Computed values

monoclinic F8MgY2 in C2/m, (001) face, 12.9 Å thick | LDA (remark: doubtful: it includes the strain energy of another functional's geometry) | E_surf 0.84 J m-2
cubic AgCu4In in F-43m, neutral antisite copper on the silver sublattice, 24-atom supercell, referenced to the pure elements | PBEsol | energy of formation 0.36 eV
tetragonal Fe5Ni2Pd2Pt in P4mm | r2SCAN | formation energy from the elements -0.13 eV atom⁻¹
trigonal Al2C2Nb3Zr in P3m1, boron on the carbon site (next to 3 Nb and 3 Zr), 1 in every 8 substituted | PET-OMat-S (machine-learned potential) | substitution energy E_sub 0.84 eV
monoclinic CoHfSi2Zr in C2/m, (010) face, 7.7 Å thick | PBEsol | theoretical electronic band gap 0.00 eV
orthorhombic C4In2P2ScTi7 in Aem2, widely separated impurity pair | r2SCAN | shortest Sc···Sc pair distance d_min 5.685 Å
monoclinic CGa2Mn2Sc2 in C2/m, (010) face, 8.2 Å thick | HSE06 | density of states within about 0.2 eV of the Fermi energy 0.345 states/eV per atom | spin polarization near the Fermi level 13.34 % | maximum local spin moment 3.527 μB
KNa3O2 in Imma | r2SCAN+D3(BJ) | effective mass of electrons 0.37 mₑ
tetragonal GeLa2Pd2 in P4/mbm | r2SCAN+D3(BJ)-ATM | formation energy from the elements -0.85 eV atom⁻¹
tetragonal Ag3La5 in P4/mmm | MACE-MPA-0 (machine-learned potential) | average volume per atom 30.1 Å³/atom
rhombohedral N5NbTi2Zr2 in R3m, neutral antisite zirconium on the niobium sublattice, 40-atom supercell, referenced to the pure elements | PET-OMat-S (machine-learned potential) (remark: doubtful: the cells may differ in a second way, such as a distortion that only some of them made, so their differences needn't come from the stated change) | energy of formation -1.75 eV
orthorhombic Mn2S4Sn in Cmmm, bromine on the sulfur site (5-fold site), 1 in every 16 substituted | BLYP (remark: doubtful: it includes the strain energy of another functional's geometry) | substitution energy E_sub -0.15 eV